First-principles data

the reaction Nb(CH2)(CH3)* → Nb(CH3)* + CH2* on Si-terminated NbSi2(10-12)
functional: RPBE//rev-vdW-DF2
remark: this method puts whole depositions too far uphill
reaction energy (each species adsorbed separately): -0.10 eV

tetragonal P42/nmc Hf0.5Zr0.5O2 with Fe substituting 12.5% of the cation sites and charge-compensating vacancies on 3.12% of the O sites, zero stress, one Hf14Zr14Fe4O62 special quasirandom structure (SQS)
functional: r2SCAN+rVV10
remark: not checked against measurements; the tetragonal cell is distorted, and is tetragonal only on average
mean optical permittivity: 5.06